DFT results

We ran PBEsol on the (001) surface of NpN (Fm-3m) (14.4 Å film) and found that its surface energy is 1.65 J/m².
We ran LDA on a (11-20) surface slab of HfMgAs2 (about 8 Å thick (on the ordered crystal's own axes), with Bi for the outermost As) and found that its density of states within about 0.2 eV of the Fermi level is 0.403 states/eV per atom.
We ran r2SCAN+rVV10 on a (010)-oriented double perovskite NbScSr2O6 surface (P2_1/c, No. 14) (11.4 Å film) and found that its calculated smallest direct gap is 3.401 eV.
When a neutral nitrogen-site vacancy (V_N) in rhombohedral silver(I) nitrate (AgNO3) (R-3c, No. 167) (30-atom cell) is calculated with LDA, the net spin moment of the cell is 1 μB and the largest spin moment on one atom is 0.350 μB.
When aluminum-site molybdenum (Mo_Al) (site 2 of 2) in D022 titanium trialuminide (1 in 27) is calculated with optPBE-vdW, the density of states within about 0.4 eV of the Fermi level is 0.510 states/eV per atom.
When orthorhombic MoV2Ge6 (C222, No. 21) is calculated with MACE-MPA-0 (machine-learned potential), the lowest optical phonon at the zone centre (negative if imaginary) is 112.8 cm⁻¹.
We ran PET-OMAD-S (machine-learned potential) on LaSc5Al4 (P4/mmm) and found that its elastic constant C44 is 44.21 GPa, its Poisson's ratio (Hill average) is 0.289, its longitudinal speed of sound in a polycrystal is 5.199 km/s, its transverse speed of sound in a polycrystal is 2.834 km/s and its elastic Debye temperature is 342.3 K.
We ran HSEsol on monoclinic Cr21VNb2 (C2/m, No. 12) and found that its density of states within about 0.4 eV of the Fermi level is 0.418 states/eV per atom.